DFT (r2SCAN) predicts that Fe5Co6Ga [Immm] has a modulus of elasticity in shear of 117 GPa and a modulus of elasticity of 293 GPa.